DFT results

DFT-HSE06 run on cubic BAs (F-43m), +5.4% shear strain between [110] and [001] finished: calculated energy gap = 1.5 eV [measured: unstrained BAs (zincblende, F-43m): band gap = 1.82 eV]
MACE-MPA-0 (machine-learned potential) run on BaNbP₂O₈ (C2/m, no. 12) finished: atomic volume = 15 Å³/atom
MS0 run on TiNbMoZn (P4mm) finished: calculated energy gap = 0.0 eV
DFT-r2SCAN run on ReB (Pnma, no. 62) finished: calculated energy gap = 0.0 eV